First-principles data

Crystal  System  Functional  Remark  Result
adsorbate reaction SiCl* + H* ⟶ HCl* + Si* on the (321) surface of molybdenum  -  optB88-vdW//rev-vdW-DF2  not checked against measurements  reaction energy relative to isolated adsorbed species, without coadsorbate interactions 1.42 eV
dissociation of adsorbed SiF3CH3 into adsorbed SiF2CH3 and F on Ru(0001)  -  r2SCAN+rVV10//rev-vdW-DF2  not checked against measurements  reaction energy relative to isolated adsorbed species, without coadsorbate interactions 0.08 eV
non-crystalline SiO2 with 4.1 surface OH groups per square nanometer  reaction MoF6 → MoF5* + F* at a full inhibitor layer of acetic acid (bound by AcOH + OH* → C2H3O2* + H2O; 3.4 per nm²), lateral cell area: 1.45 nm²  r2SCAN+rVV10  not checked against measurements; one patch of a glass that a learned potential made; the slab has a lower form  reaction energy to the adsorbed products, relative to the separated reactants -0.18 eV